| Formula | Symmetry | Functional | Calculated energy band gap [eV] |
|---|---|---|---|
| K3At2Cl | P-3m1 | HSE06 | 3.98 |
| Ag2TcF6 | #136 | r²SCAN | 2.25 |